| Formula | System | Functional | Remark | Result |
|---|---|---|---|---|
| [Fe(H$_{2}$O)$_{6}$]³⁺ + C$_{2}$H$_{3}$N$_{3}$ ⇌ [Fe(C$_{2}$H$_{3}$N$_{3}$)(H$_{2}$O)$_{5}$]³⁺ + H$_{2}$O in water | ligand, in any protonation state: 1,2,4-triazole | ωB97M-V/C-PCM//B3LYP-D4 with no outer waters | the same calculation in ωB97M-V/SMD missed its lab check | base-10 logarithm of the binding constant K at 25 °C 5.5 |
| conversion of aqueous [Co(H$_{2}$O)$_{6}$]²⁺ to [Co(C$_{5}$H$_{10}$NO$_{2}$S)(H$_{2}$O)$_{3}$]⁺ with uptake of one C$_{5}$H$_{10}$NO$_{2}$S⁻ and loss of 3 H$_{2}$O | ligand, in any protonation state: L-methioninate | ωB97M-V/C-PCM//B3LYP-D4 with no outer waters | the same calculation in ωB97M-V/SMD missed its lab check | base-10 logarithm of the binding constant K at 25 °C 19.4 |
| binding of the C$_{3}$H$_{3}$N$_{2}$⁻ anion to [Pt(H$_{2}$O)$_{4}$]²⁺ yielding [Pt(C$_{3}$H$_{4}$N$_{2}$)(OH)(H$_{2}$O)$_{2}$]⁺ + H$_{2}$O in water | ligand, in any protonation state: pyrazole | PBE0-D3(BJ)/SMD//B3LYP-D4 with no outer waters | the same calculation in ωB97M-V/SMD missed its lab check; the method's mean absolute error on like measurements is 8.8 log units | base-10 logarithm of the binding constant K at 25 °C 36.3 |
| the aqueous equilibrium [CrF4(H2O)2]⁻ + F⁻ ⇌ [CrF5(H2O)]²⁻ + H2O | - | ωB97M-V/C-PCM//B3LYP-D4 with no outer waters | the same calculation in ωB97M-V/SMD missed its lab check | base-10 logarithm of the binding constant K at 25 °C 9.4 |
| the aqueous equilibrium [Sc(H2O)7]³⁺ + C5H7O2⁻ ⇌ [Sc(C5H7O2)(H2O)5]²⁺ + 2 H2O | ligand, in any protonation state: acetylacetonate | ωB97M-V/SMD//B3LYP-D4 with 12 explicit outer waters | this method missed its lab check; the method's mean absolute error on like measurements is 1.8 log units | base-10 logarithm of the binding constant K at 25 °C 10.6; standard reaction free energy ΔG° at 25 °C -60.6 kJ/mol |
| [Fe(NH$_{2}$OH)(H$_{2}$O)$_{5}$]³⁺ + NH$_{2}$OH ⇌ [Fe(NH$_{2}$OH)$_{2}$(H$_{2}$O)$_{4}$]³⁺ + H$_{2}$O in water | ligand, in any protonation state: hydroxylamine | ωB97M-V/C-PCM//B3LYP-D4 with no outer waters | the same calculation in ωB97M-V/SMD missed its lab check | base-10 logarithm of the binding constant K at 25 °C 7.9 |
| [Ga(C$_{3}$H$_{4}$N$_{2}$)(H$_{2}$O)$_{5}$]³⁺ + C$_{3}$H$_{4}$N$_{2}$ ⇌ [Ga(C$_{3}$H$_{4}$N$_{2}$)$_{2}$(H$_{2}$O)$_{4}$]³⁺ + H$_{2}$O in water | ligand, in any protonation state: pyrazole | PBE0-D3(BJ)/SMD//B3LYP-D4 with no outer waters | the same calculation in ωB97M-V/SMD missed its lab check; the method's mean absolute error on like measurements is 8.8 log units | base-10 logarithm of the binding constant K at 25 °C 3.7 |
| ligand exchange reaction [Pd(H$_{2}$O)$_{4}$]²⁺ + NH$_{3}$ → [Pd(NH$_{3}$)(H$_{2}$O)$_{3}$]²⁺ + H$_{2}$O in water | - | ωB97M-V/SMD//B3LYP-D4 with no outer waters | this method missed its lab check; the method's mean absolute error on like measurements is 8.1 log units | base-10 logarithm of the binding constant K at 25 °C 14.9; standard reaction free energy ΔG° at 25 °C -85.0 kJ/mol |